We ran r2SCAN meta-GGA on CoPt2Ni3Si6 (P4mm, no. 99) (+1% (001) biaxial strain, out-of-plane dimension fixed) and found that its density of states within about 0.4 eV of the Fermi level is 0.256 states/eV per atom.
When PbSi2 (P3m1, no. 156) is calculated with DFT-LDA, the density of states within about 0.4 eV of the Fermi level is 0.239 states/eV per atom.
We ran DFT (PBE) on ZrSnH2 (Pmm2, no. 25) and found that its density of states within about 0.4 eV of the Fermi level is 0.354 states/eV per atom.
We ran DFT-LDA on Cu2NiO3 (P42/mmc, no. 131) and found that its density of states within about 0.4 eV of the Fermi level is 0.601 states/eV per atom, its elastic constant C11 is 255.3 GPa, its elastic constant C12 is 101.3 GPa, its elastic constant C13 is 177.7 GPa, its elastic constant C33 is 442.1 GPa and its elastic constant C44 is -8.17 GPa.
We ran DFT-LDA on WCrAl10 (P312, no. 149) and found that its density of states within about 0.4 eV of the Fermi level is 0.236 states/eV per atom.
We ran r2SCAN meta-GGA on Hf2VN3 (P-3m1, no. 164) and found that its density of states within about 0.4 eV of the Fermi level is 0.449 states/eV per atom.
When ZrV5CN5 (P3m1, no. 156) (at the lattice parameters of ZrNb5CN5) is calculated with DFT (PBE), the density of states within about 0.4 eV of the Fermi level is 0.595 states/eV per atom.
We ran r2SCAN meta-GGA on Ta5W2C7 (R-3m, no. 166) (+1% uniaxial deformation along [1-100]) and found that its density of states within about 0.4 eV of the Fermi level is 0.345 states/eV per atom, its energy relative to the unstrained cell is 1.540 meV/atom and its uniaxial stress, positive in tension is 4.487 GPa.
When Fe8Co7Pt (P4/mmm, no. 123) is calculated with r2SCAN meta-GGA, the density of states within about 0.4 eV of the Fermi level is 0.463 states/eV per atom, the spin polarisation near the Fermi level is -43.41 % and the largest spin moment on one atom is 3.172 μB.
We ran DFT-LDA on TiNbSi4 (Pmma) (-4.5% biaxial strain in the (001) plane, other dimensions held) and found that its density of states within about 0.4 eV of the Fermi level is 0.331 states/eV per atom.
When WCr2B3 (Amm2, no. 38) is calculated with PBE+rVV10L, the density of states within about 0.4 eV of the Fermi level is 0.630 states/eV per atom.
When NbFe6Si6 (P6/mmm) is calculated with DFT (PBEsol), the density of states within about 0.4 eV of the Fermi level is 0.866 states/eV per atom, the spin polarisation near the Fermi level is -45.77 % and the largest spin moment on one atom is 1.178 μB.